We ran PBEsol on HSE06 geometries on rhenium on the aluminum site in w-aluminum nitride (charge +2, spin 1, about C3v symmetry, nucleus: Re with 4 N at 1.91 to 1.97 Å, part of the defect and with the most spin) (remark: transition-metal guests' couplings missed their lab check; the orbital term is left out, and may be large) and found that its axial ¹⁸⁷Re hyperfine coupling b (A∥ = a + 2b) is 54.2 MHz.